{"compound": "rhombohedral Bi5Sb3S12", "space_group": "R3, #146", "method": "r2SCAN+rVV10 with the gap of HSE06, with independent particles", "Im(ñ) of the film at 248 nm": 2.23, "n_film(248 nm)": 2.15}
{"compound": "trigonal LuInN2", "space_group": "P3m1, #156", "method": "DFT (r2SCAN)", "compression modulus [GPa]": 148}
{"compound": "hexagonal Ni3InGa2", "space_group": "P6/mmm, #191", "method": "DFT (r2SCAN)", "phonon contribution to the resistivity at room temperature along the best-conducting axis [micro-ohm cm]": 3.78, "electrical resistivity anisotropy ratio (max/min)": 7.32, "phonon contribution to the resistivity at 77 K (Ziman formula, r2SCAN meta-GGA) [micro-ohm cm]": 1.42, "temperature coefficient of resistivity (TCR) due to electron-phonon scattering at room temperature, calculated with r2SCAN [% per K]": 0.361, "r2SCAN Drude scattering time τ at room temperature [fs]": 18.1, "r2SCAN plasma frequency [eV]": 5.51}
{"compound": "monoclinic Mg3Al2Sb4", "space_group": "C2/c, #15", "method": "hybrid DFT (HSE06)", "computed Eg (direct) [eV]": 1.14, "mass density [g/cm^3]": 4.07}
{"compound": "trigonal TiW3O8", "space_group": "P3m1, #156", "method": "r2SCAN+U", "formation energy per atom [eV atom⁻¹]": -2.23}
{"compound": "Li3Ti4Ir4CuSi4", "space_group": "P-43m", "method": "DFT (r2SCAN)", "compression modulus [GPa]": 191}
{"compound": "triclinic Be2AlVO6", "space_group": "P-1, #2", "method": "DFT (r2SCAN)", "mass density [g/cm^3]": 3.78, "energy above the lowest-energy combination of other phases [meV/atom]": 96, "atomization energy per atom [eV atom⁻¹]": 6.10}
{"compound": "orthorhombic ordered Na0.5Li0.5Ca2SbO", "space_group": "Pmm2, #25", "method": "G0W0 with spin-orbit coupling", "computed band gap [eV]": 2.06}
{"compound": "orthorhombic PaTa2B3O12", "space_group": "Fddd, #70", "method": "DFT (r2SCAN)", "G-modulus [GPa]": 132, "Young's modulus [GPa]": 340}
{"compound": "trigonal Fe3Co2Sn", "space_group": "P-3m1, #164", "method": "phonons alone in PBEsol, with the spins held in order, at 300 K", "phonon-limited electrical resistivity at room temperature [micro-ohm cm]": 8.34, "electronic mean free path ℓ (300 K, phonon scattering only) [nm]": 19.8}
{"compound": "trigonal TaBS", "space_group": "P-3m1, #164", "method": "anisotropic Eliashberg theory in r2SCAN", "anisotropic Migdal–Eliashberg critical temperature Tc calculated with r²SCAN [K]": 0.0}
{"compound": "cubic ThHO", "space_group": "F-43m, #216", "method": "DFT (r2SCAN)", "mass density [g/cm^3]": 9.58, "energy above the lowest-energy combination of other phases [meV/atom]": 163, "atomization energy per atom [eV atom⁻¹]": 5.91, "DOS at EF [per eV per atom]": 0.59}
{"compound": "Mg4HgCd2ZnSb16", "space_group": "I222", "system": "temperature: 600, bands: hse06, carriers: holes, doping: 19", "method": "AMSET without the carriers' screening of phonons (r2SCAN's bands fitted to HSE06's, with spin-orbit coupling)", "p-type carrier mobility at 600 K computed with AMSET [cm2/V·s]": 37, "AMSET hole mobility along the second-best axis at 600 K [cm2/V·s]": 33, "fraction of hole scattering due to polar phonons in the pure crystal at 600 K [%]": 89, "intrinsic hole–polar-phonon scattering rate at 600 K [per ps]": 79.2, "hole mobility at p = 10¹⁹ cm⁻³ and 600 K (AMSET) [cm2/V·s]": 32, "AMSET-predicted p-type electrical conductivity at a carrier density of 10¹⁹ cm⁻³ and T = 600 K [S/cm]": 52}
{"compound": "HfGeO4", "space_group": "I41/a", "method": "hybrid DFT (HSE06)", "computed band gap [eV]": 6.24}
{"compound": "cubic CaCdSi", "space_group": "F-43m, #216", "method": "r2SCAN+rVV10", "cell volume per atom [Å³/atom]": 24.4}
{"compound": "orthorhombic Na2CaNb4O8", "space_group": "Cmce, #64", "method": "G0W0@r2SCAN", "minimum vertical gap from one-shot GW before the excitonic correction [eV]": 2.30}
{"compound": "orthorhombic MgSiAs2 (magnesium silicon arsenide)", "space_group": "C222, #21", "system": "wavelength: 850, thickness: 600, diameter: 5, bias: 1.2, gap: HSE06, bands: hse06, shift: -0.3", "method": "a photodiode's simulation (drift-diffusion from r2SCAN and HSE06, with an input set by hand)", "remark": "with an input set by hand", "photodetector bandwidth [GHz]": 64.73, "QE (λ = 850 nm) [%]": 27, "bandwidth × quantum efficiency [GHz]": 17.69, "J_sat [A/cm²]": 23170.4}
{"compound": "tetragonal ZnBe4Se5", "space_group": "I-4, #82", "method": "DFT (r2SCAN)", "G-modulus [GPa]": 50, "Young's modulus [GPa]": 123}
{"compound": "Nb5MoNiCuB6", "space_group": "Cm", "system": "(114) surface, no spin", "method": "DFT (r2SCAN)", "surface energy per unit area [J m⁻²]": 3.05}
{"compound": "monoclinic ordered Mg0.25Cd0.75SiP2", "space_group": "C2, #5", "method": "HSEsol", "total magnetic moment per atom [Bohr magnetons per atom]": 0.00}
{"compound": "orthorhombic GaO (gallium monoxide)", "space_group": "Pnnm, #58", "system": "temperature: 300", "method": "Boltzmann equation in r2SCAN", "r2SCAN BTE lattice thermal conductivity at room temperature, averaged over x, y and z [W m⁻¹ K⁻¹]": 21.53, "lattice thermal conductivity along the least conductive direction at room temperature (r2SCAN) [W m⁻¹ K⁻¹]": 12.8, "lattice thermal conductivity anisotropy ratio κ_max/κ_min at room temperature (BTE, r2SCAN)": 2.30, "mean fractional phonon linewidth at room temperature from r²SCAN Boltzmann transport calculations [%]": 0.89, "off-diagonal fraction κOD/κL at room temperature (BTE, r2SCAN) [%]": 0.48}
{"compound": "CaPbZr2O6", "space_group": "Pmc21", "method": "DFT (r2SCAN)", "compression modulus [GPa]": 115}
{"compound": "tetragonal Cd2AsI(110) surface", "space_group": "I-42d, #122", "method": "r2SCAN+rVV10", "surface energy per unit area [J m⁻²]": 0.37}
{"compound": "calcium ferrite-type CaAl2O4", "space_group": "Pnma", "method": "DFT (r2SCAN)", "G-modulus [GPa]": 137, "Young's modulus [GPa]": 337}
{"compound": "monoclinic ordered ScGaTi2Ta0.25Nb0.75SbO12", "space_group": "Cm, #8", "method": "Meep, on r2SCAN with the gap of HSE06", "WGP extinction ratio at 193 nm [dB]": 53.1, "pass-axis transmittance of the wire grid at 193 nm [%]": 28}
{"compound": "LiMo3N4", "space_group": "R3m", "method": "r2SCAN with the coupling to phonons", "r2SCAN Sommerfeld coefficient [mJ/(mol K²)]": 13.40}
{"compound": "CoFe2S4", "space_group": "Imma", "method": "DFT (r2SCAN)", "cell volume per atom [Å³/atom]": 16.4}
{"compound": "rhombohedral Sr4Hf3Si(BO3)8", "space_group": "R-3, #148", "method": "hybrid DFT (HSE06)", "computed band gap [eV]": 6.81}
{"compound": "hexagonal WNF", "space_group": "P6_3mc, #186", "method": "r2SCAN+rVV10", "total magnetic moment per atom [Bohr magnetons per atom]": 0.00}
{"compound": "rhombohedral Zr8S13Cl", "space_group": "R3, #146", "method": "DFT (r2SCAN)", "G-modulus [GPa]": 32, "Young's modulus [GPa]": 79}
{"compound": "cubic Cu2O (cuprous oxide)", "space_group": "Pn-3m, #224", "method": "hybrid DFT (HSE06)", "computed band gap [eV]": 2.06, "experimental value": "band gap = 2.17 eV (0 K)"}
{"compound": "orthorhombic RuAlB(111) surface", "space_group": "Cmcm, #63", "method": "DFT (r2SCAN)", "WF [eV]": 4.49}